## Bi3Pd12Te (P4/mmm)
r²SCAN results
width of hyperbolic range: 0.00 eV
mean interband ε2 from 800 to 2500 nm: 31

## Mo5W4Zr (P4/mmm)
r²SCAN results
energy of formation: -0.01 eV/atom